Within r²SCAN, Y6Rh5Pd (space group Cmmm, No. 65) is found to have a mean Bader basin volume (Y) of 14.7 Å³, a mean Bader basin volume (Rh) of 25.8 Å³ and a mean Bader basin volume (Pd) of 25.0 Å³.
TlPuSbO6 (space group Cm) was studied in r²SCAN, where its volume equals 17.3 Å³/atom.
Within r²SCAN, Ti2SbP (space group P63/mmc, No. 194) is found to have an electrons per atom (filled shells, Ti 3d) of 3.0, a band centre from the Fermi level (filled shells, Ti 3d) of -2.22 eV, an electrons per atom (filled shells, Sb 5s) of 1.6, a band centre from the Fermi level (filled shells, Sb 5s) of -9.70 eV, an electrons per atom (filled shells, Sb 5p) of 3.7 and a band centre from the Fermi level (filled shells, Sb 5p) of -3.03 eV.
Within r2SCAN+rVV10, LiCuCl4 (space group P21/c, No. 14) is found to have an electron effective mass of 1.60 m_e.